Simulation summary

We ran hybrid DFT (HSE06) on a (1 0 0)-oriented Hf₃CSb surface (space group Cmcm) (thickness t = 3.5 Å) and found that its calculated energy band gap is 0.00 eV. We ran PBEsol+D3 on intermetallic LiSrBi (space group P4/nmm) (remark: doubtful) and found that its me* is 0.15 mₑ. We ran hybrid DFT (HSE06) on In3Te2 (space group R-3m) (remark: doubtful: it includes the strain energy of another functional's geometry) and found that its heat of formation is -0.30 eV atom⁻¹. When a (101̄0)-oriented intermetallic PtAgBi₂ surface (space group P3̄m1) (thickness t = 7.7 Å) is calculated with DFT (PBEsol), the N(E) within ~0.2 eV of EF is 0.467 states/eV per atom. When a (0 1 0)-oriented Ga₅PAs₃Sb surface (space group Cm) (thickness t = 8.1 Å) is calculated with hybrid DFT (HSE06), the surface energy γ is 0.62 J m-2. We ran r2SCAN+rVV10 on a (112̄0)-oriented ordered AlP₀.₂₅As₀.₇₅ surface (space group P3m1) (thickness t = 7.9 Å) and found that its surface energy γ is 0.92 J m-2. We ran hybrid DFT (HSE06) on a (1 1 0)-oriented intermetallic MgRuNiGa surface (space group F4̄3m) (thickness t = 10.5 Å) (remark: doubtful) and found that its N(E) within ~0.2 eV of EF is 0.406 states/eV per atom. We ran DFT (r2SCAN) on intermetallic ZnInGa₃ (space group P1) and found that its N(E) within ~0.4 eV of EF is 0.330 states/eV per atom. When BaPd2Al5 (space group Immm) is calculated with MACE-MPA-0 (machine-learned potential), the lowest optical phonon frequency at Γ (imaginary shown as negative) is 60.93 cm^-1. When a (1 1 0)-oriented intermetallic RuIr₂NiAl₄ surface (space group P4mm) (thickness t = 4.2 Å) is calculated with DFT (r2SCAN), the N(E) within ~0.2 eV of EF is 0.701 states/eV per atom. We ran r2SCAN+rVV10 on a calcium-for-barium substitution in hexagonal perovskite NiBaO₃ (1 of 6 replaced) (remark: doubtful: it includes the strain energy of another functional's geometry) and found that its substitution energy E_sub is 0.92 eV. When Al substituting for Ga (site 2 of 5) in In3Ga5As7Sb (space group P1) (1 in 10) is calculated with MS0 (remark: doubtful: it includes the strain energy of another functional's geometry), the substitution energy E_sub is -0.53 eV. We ran hybrid DFT (HSE06) on the (110) surface of Co2PtNi2 (space group I4/mmm) (7.3 Å film) (remark: doubtful: it includes the strain energy of another functional's geometry) and found that its surface energy γ is 1.19 J m-2. We ran DFT (r2SCAN) on a sodium-for-niobium substitution (site 1 of 3) in BaNb₇O₉ (barium niobium oxide) (space group P4/mmm) (1 of 14 replaced) and found that its a is 4.220 Å, its c lattice constant is 12.33 Å, its average distance from the dopant site to its 4 nearest neighbors is 2.167 Å and its atomic volume change ΔΩ/Ω0 is -0.071 %. We ran DFT (PBEsol) on a sulfur-for-antimony substitution (site 2 of 3) in Al₂Ga₅P₄Sb₃ (space group Cm) (1 of 9 replaced) (remark: doubtful) and found that its substitution energy E_sub is -0.65 eV. When a (0 0 1)-oriented MgSi₂O₅ surface (space group Cmcm) (thickness t = 14.4 Å) is calculated with HSE12s, the E_vac − E_CBM is 3.14 eV. We ran hybrid DFT (HSE06) on the (1 1 0) facet of Rb₂HgO₂ (rubidium mercury oxide) (space group I4/mmm) (thickness t = 5.8 Å) and found that its avg. NN distance rNN is 2.275 Å, its z_max − z_min of the slab's atomic positions is 2.963 Å and its minimum interatomic distance is 1.961 Å. We ran hybrid DFT (HSE06) on V6MoFe (space group Pm-3) and found that its N(E) within ~0.4 eV of EF is 0.792 states/eV per atom. When a nitrogen-for-oxygen substitution in Y₂Sc₆O (yttrium scandium oxide) (space group Fm3̄m) (1 of 4 replaced) is calculated with DFT (r2SCAN), the a is 9.488 Å, the average distance from the dopant site to its 6 nearest neighbors is 2.236 Å and the atomic volume change ΔΩ/Ω0 is 0.330 %. We ran hybrid DFT (HSE06) on the (111) surface of vacancy-ordered double perovskite K2TiCl6 (space group Fm-3m) (11.2 Å film) and found that its E_vac − E_CBM is 4.11 eV. We ran hybrid DFT (HSE06) on a sulfur-for-oxygen substitution in OsRb₂O₂F₄ (space group C2/m) (1 of 8 replaced) and found that its a is 10.31 Å, its lattice constant b is 6.245 Å, its c lattice constant is 4.999 Å, its avg. dopant–NN distance is 2.138 Å and its atomic volume change ΔΩ/Ω0 is 3.648 %. When an antimony-for-lead substitution (site 1 of 3) in SrPb₃Ti₄O₁₂ (strontium lead titanium oxide) (space group Amm2) (1 of 6 replaced) is calculated with DFT (r2SCAN), the a is 7.776 Å, the lattice constant b is 7.745 Å, the c lattice constant is 8.510 Å, the average distance from the dopant site to its 4 nearest neighbors is 2.109 Å and the atomic volume change ΔΩ/Ω0 is -0.524 %. We ran DFT-LDA on a (1 0 0)-oriented SnMg₂SiAs₄ surface (space group I4̄) (thickness t = 6.0 Å) and found that its E_vac − E_CBM is 4.08 eV. We ran DFT (r2SCAN) on a neutral vacancy on the zinc sublattice (site 3 of 3) in intermetallic HfFe₆Zn₆ (space group C2/m) (calculated in a cell of 26 atoms) and found that its N(E) within ~0.4 eV of EF is 0.610 states/eV per atom, its spin polarization ratio near the Fermi energy is -34.03 %, its total spin moment per cell is 27.27 μ_B and its highest spin magnetic moment among all atomic sites is 2.737 μ_B. We ran hybrid DFT (HSE06) on the (110) surface of IrCo7Ni2 (space group C2/m) (9.8 Å film) and found that its net magnetization is 1.66 μ_B/atom. We ran DFT (r2SCAN) on Cr₂WMoN₄ (chromium tungsten molybdenum nitride) (space group P3m1) and found that its N(E) within ~0.4 eV of EF is 0.597 states/eV per atom. When the (100) surface of TaMo8 (space group I4/mmm) (9.4 Å film) is calculated with DFT (PBEsol), the surface energy γ is 3.66 J m-2. When the (112̄0) facet of Sr₂PdCuAs₂ (strontium palladium copper arsenide) (space group P6̄m2) (thickness t = 6.3 Å) is calculated with r2SCAN+rVV10, the N(E) within ~0.2 eV of EF is 0.717 states/eV per atom. We ran MACE-MPA-0 (machine-learned potential) on SrCo2PAs (space group I4mm) and found that its bulk elastic modulus is 86 GPa. We ran DFT (r2SCAN) on ordered AlAs₀.₇₅Sb₀.₂₅ (space group Pm) and found that its hole effective mass (harmonic mean over directions) is 0.289 mₑ. We ran hybrid DFT (HSE06) on a (1 0 0)-oriented intermetallic Ta₂NbMo₈ surface (space group C2/m) (thickness t = 7.8 Å) and found that its electron work function is 4.09 eV. We ran PET-MAD-S 1.6 (machine-learned potential) on Nb₄B₂SnS (space group P6̄m2) and found that its heat of formation is -0.77 eV atom⁻¹.